r2SCAN meta-GGA gives the (101) surface of Y3Ni2Zn (P4/mmm) (6.5 Å film) a DOS near EF (about ±0.2 eV) of 0.851 states/eV per atom. DFT-LDA predicts that the point defect Se_P in rock-salt ScP (Fm-3m) (1 in 27) has a DOS near EF (about ±0.4 eV) of 0.150 states/eV per atom.